DFT results

With DFT-r2SCAN, we obtain for a neutral oxygen vacancy in Ge₃Si₂O(PO₄)₆ in P3̄1c (site 12i at 0.14 0.47 0.31, O-rich) a formation energy E_f of 4.39 eV.
With DFT-r2SCAN, we obtain for a neutral lanthanum vacancy in La₃BiO₃ in C2/m (site 4i at 0.13 0 0.9, La-rich) a formation energy E_f of 3.24 eV.
With DFT-r2SCAN, we obtain for a neutral silicon vacancy in beta1-Ni₃Si (Si-rich) a formation energy E_f of 3.52 eV.
Calculations on a neutral bismuth vacancy in Bi₃O₂S₃ in I4/mmm (site 4e at 0 0 0.21, Bi-rich) with r2SCAN+rVV10 yield a formation energy E_f of 1.92 eV.
Calculations on a neutral Ga vacancy in Ta5Ga3 in I4/mcm (site 4a at 0 0 0.25, Ga-rich) with DFT-r2SCAN yield a formation energy E_f of 2.99 eV.
With r2SCAN+rVV10, we obtain for a neutral tin vacancy in Ba₂CaSnSe₄ in P2/m (Sn-rich) a formation energy E_f of 2.27 eV.
With DFT-r2SCAN, we obtain for a neutral selenium vacancy in defect chalcopyrite ZnGa₂Se₄ (Se-rich) a formation energy E_f of 2.75 eV.
With DFT-r2SCAN, we obtain for a neutral boron vacancy in Mg₂Rh₅AlB₂ in P4/mbm (B-rich) a formation energy E_f of 1.87 eV.